At the r²SCAN level, MgCdGe₂P₃As (space group P1) (uniaxial strain ε = +3% along [010]) shows an energy difference ΔE with respect to the unstrained lattice of 4.559 meV per atom and an applied uniaxial stress (σ > 0 for tension) of 2.187 GPa.
At the GGA-PBEsol level, Al₃PAs₂ (space group Imm2) (-1.5% biaxial strain parallel to (001)) shows an energy difference ΔE with respect to the unstrained lattice of 3.679 meV per atom and a half-trace of the in-plane stress tensor (compression negative) of -1.784 GPa.
According to GFN1-xTB (tight binding), InAlP2 (space group P-4m2) (+3% biaxial strain in the (100) plane) has an energy difference ΔE with respect to the unstrained lattice of 15.84 meV per atom and a half-trace of the in-plane stress tensor (compression negative) of 3.497 GPa.
According to PBEsol+D3(BJ), wurtzite CdSe (space group P63mc) (-0.5% biaxial strain in the (10-10) plane) has an energy difference ΔE with respect to the unstrained lattice of 0.298 meV per atom and a half-trace of the in-plane stress tensor (compression negative) of -0.333 GPa.
At the GGA-PBEsol level, Y2BiO2 (space group I4/mmm) (+4.5% uniaxial strain along [100], other dimensions held) (remark: doubtful) shows an energy difference ΔE with respect to the unstrained lattice of 15.22 meV per atom.
According to PET-OMAD-S (machine-learned potential), Ga₂AlN₂P (space group P3m1) (+1% biaxial strain parallel to (112̄0)) has an energy difference ΔE with respect to the unstrained lattice of 2.125 meV per atom and a half-trace of the in-plane stress tensor (compression negative) of 2.502 GPa.
At the GGA-PBEsol level, TaNbAsP (space group Pc) (biaxially strained by +1.5% in the (010) plane, cell otherwise fixed) shows an energy difference ΔE with respect to the unstrained lattice of 10.71 meV per atom and a half-trace of the in-plane stress tensor (compression negative) of 6.750 GPa.
At the SevenNet-0 (machine-learned potential) level, NbNi₄Ga (space group C2/m) (biaxially strained by +2% in the (010) plane, cell otherwise fixed) shows an energy difference ΔE with respect to the unstrained lattice of 10.56 meV per atom and a half-trace of the in-plane stress tensor (compression negative) of 6.460 GPa.
At the r²SCAN level, stannite-type Cu₂ZnSiTe₄ (+2.4% biaxial strain parallel to (100)) shows an energy difference ΔE with respect to the unstrained lattice of 6.890 meV per atom and a half-trace of the in-plane stress tensor (compression negative) of 1.687 GPa.
At the GGA-PBEsol level, Mg₆ZnO₇ (space group I4/mmm) (+2.4% biaxial strain parallel to (110)) shows an energy difference ΔE with respect to the unstrained lattice of 9.477 meV per atom and a half-trace of the in-plane stress tensor (compression negative) of 6.634 GPa.
According to GGA-PBEsol, zinc-blende MgSe (+3% biaxial strain parallel to (001)) has an energy difference ΔE with respect to the unstrained lattice of 5.301 meV per atom and a half-trace of the in-plane stress tensor (compression negative) of 1.036 GPa.
At the GGA-PBEsol level, NbAsP (space group C2/m) ([001]–[010] shear strain: +3.6%) shows an energy difference ΔE with respect to the unstrained lattice of 7.361 meV per atom and a shear stress of 3.916 GPa.